Computed values

- the reaction CHNC* → CH* + CN* on Ni-terminated δ-Ni2Si(100) (axes b < a < c): r2SCAN+rVV10//rev-vdW-DF2 (remark: not checked against measurements) reaction energy relative to isolated adsorbed species, without coadsorbate interactions -0.76 eV
- reaction Ni(EtCp)* → Ni* + (EtCp)* on Si-terminated NiSi2(111): optB88-vdW//rev-vdW-DF2 (remark: this method puts whole depositions too far uphill) reaction energy relative to isolated adsorbed species, without coadsorbate interactions 0.27 eV
- reaction Ni(EtCp)* + O* → Ni(cyclo[C(CHCH3)CHCHCHCH])* + OH* on Ni(111): RPBE//rev-vdW-DF2 (remark: this method puts whole depositions too far uphill) reaction energy relative to isolated adsorbed species, without coadsorbate interactions 1.10 eV
- cleavage of adsorbed SiHOCH(CH2N(CH3)2)(CH3) into surface-bound 1-dimethylamino-2-propoxide and SiH fragments on Ni/Si-terminated NiSi(111), dmap: 1-dimethylamino-2-propoxide: optB88-vdW//rev-vdW-DF2 (remark: not checked against measurements; the surface itself rearranges) reaction energy relative to isolated adsorbed species, without coadsorbate interactions -1.00 eV